DFT results

bare MgO(100) surface, one impact of a neutral 50 eV Ar atom, incident along the normal, aimed at a point 0.1 Å from the middle of the widest gap between the top atoms, on a line that passes 1.40 Å from O at the top and 1.45 Å from Mg at the top, slab at 0 K
functional: PBEsol molecular dynamics
remark: not checked against measurements; one trajectory, not a mean
relaxed depth of the Ar that stays (below the host's highest atom, negative above it): 3.0 Å
distance from the Ar that stays to the nearest Mg atom (after relaxing): 2.23 Å
number of the slab's bonds left broken (between the atoms that remain, after relaxing): 4
number of new bonds in the slab (between the atoms that remain, after relaxing): 0.00